amorphous SiO2 with an OH coverage of 4.1 nm⁻², etch step (*O)SiF3 + CF2(g) → SiF3-CF2-*O (CF2 inserting into the Si-O back bond; once the site has reacted with 2 HF), initial first coordination shell of one Si: F at 1.56, 1.57, 1.57 Å and O at 1.60 Å, in-plane cell area 1.45 nm² / r2SCAN+rVV10 (remark: not checked against measurements; one patch of a glass that a learned potential made; one site of one small amorphous model; the surface is metastable, as it has a lower form) / energy of adsorption before the reaction step (negative if bound): -0.43 eV / reaction energy referenced to the separated reactants: -0.89 eV / E_rxn at the lowest-energy site found, separated reactants → product: -1.00 eV
Si(111) with one F on each top Si atom, etch step (*Si)3Si• + XeF2(g) → (*Si)3SiF + XeF(g) (the dangling bond taking F from XeF2), surface unit cell of 1.15 nm² / RPBE//r2SCAN+rVV10 (remark: not checked against measurements) / energy of adsorption before the reaction step (negative if bound): 0.29 eV / ΔE_r from isolated reactants to desorbed products: -2.86 eV / ΔE_rxn (separated reactants → adsorbed products, before desorption): -2.80 eV / energy to desorb the gaseous product: -0.06 eV